| compound | symmetry | system | theory | maximum distance from O to its first-shell neighbors [angstrom] | out-of-plane strain ε⊥ for the (001) orientation [%] |
|---|---|---|---|---|---|
| BPO4 | P1 | -3% biaxial strain in the (001) plane | DFT (PBEsol) | 1.652 | 0.842 |
| SnGeO4 | Cmmm | +1% biaxial strain in the (001) plane | DFT (PBEsol) | 2.104 | -0.674 |